First-principles data

When NaLuTe2 [P-6m2] is calculated with PET-OMAD-S (machine-learned potential), the E_f is -0.92 eV per atom.

We ran DFT-PBEsol on TaNi2Zn3 [P4/mmm] and found that its wavenumber of the lowest-lying optical phonon at the Brillouin zone centre (negative if imaginary) is 99.40 1/cm.

We ran DFT-PBEsol on Pb4CdS2Te3 [Cm] (at 2 GPa) (remark: doubtful: the gap is so narrow that the bands may be inverted) and found that its electron band mass is 0.19 m_e.

We ran SevenNet-0 (machine-learned potential) on BaCaHf2O6 [P4/mmm] and found that its E_f is -3.35 eV per atom.

We ran DFT-r2SCAN on Ru4CoAl5 [P4/mmm] (on the lattice of Cu4CoAl5) and found that its average nearest-neighbour interatomic distance is 2.531 Å and its mean first-shell distance at the Ru site is 2.652 Å.

We ran r2SCAN+rVV10 on trigonal C3 Si2 Ti1 [P3m1, no. 156] and found that its density of states N(E) averaged over approximately E_F ± 0.2 eV is 0.458 states/eV per atom.

When orthorhombic Ag1 Ba4 O8 Zr1 [Cmmm, no. 65] is calculated with SevenNet-0 (machine-learned potential), the volume is 17.4 A^3/atom.

When orthorhombic Te5 Zr1 [Cmcm, no. 63] (-1.5% uniaxial deformation along [001]) is calculated with SCAN+rVV10, the volume is 33.3 A^3/atom.

When TiSb [P213] (on the lattice of ZrSb) is calculated with PET-OMat-S (machine-learned potential), the Hill-averaged shear modulus G_H is 27.58 GPa, the Hill Young's modulus E_H is 69.84 GPa, the elastic modulus C11 is 96.59 GPa, the elastic modulus C12 is 26.33 GPa, the elastic modulus C44 is 23.44 GPa and the ν_VRH is 0.266.

When orthorhombic Cd1 Pb1 Se2 [Pmc21, no. 26] is calculated with DFT-r2SCAN, the strong optical absorption onset E_onset at 10 μm⁻¹ is 2.484 eV, the optical reflectance for 589 nm light is 28.21 %, the optical constant n at 589 nm is 3.264, the Im(ñ) at 589 nm is 0.081, the optical constant n at 193 nm is 1.563 and the Im(ñ) at 193 nm is 1.639.

We ran DFT-r2SCAN on ZrSnS2Te2 [P-3m1] and found that its density of states N(E) averaged over approximately E_F ± 0.2 eV is 0.186 states/eV per atom.

When triclinic C11H13ClN2O [P-1, no. 2] (+0.5% uniaxial deformation along [100]) is calculated with rVV10 (remark: doubtful), the electron band mass is 5.19 m_e.

We ran DFT-PBEsol on tetragonal Mo2 Nb1 W5 [P42/mmc, no. 131] and found that its E_f is -0.04 eV per atom.

When tetragonal Fe6 Ni2 Pd1 Pt1 [P4mm, no. 99] (ε_biax = -4.5% in the (001) plane) is calculated with MACE-MPA-0 (machine-learned potential), the volume is 12.4 A^3/atom.

We ran DFT-PBEsol on SrTiNiAs2 [C2] and found that its net magnetization is 0.01 μ_B/atom.

We ran DFT-PBEsol on hexagonal H1 In1 S1 [P-6m2, no. 187] (using the ScSH cell parameters) and found that its elastic modulus C13 is 152.2 GPa, its elastic modulus C33 is 283.4 GPa, its elastic modulus C44 is 16.97 GPa, its ν_VRH is 0.450, its polycrystalline longitudinal sound velocity is 5.577 km/s and its polycrystalline shear wave velocity is 1.690 km/s.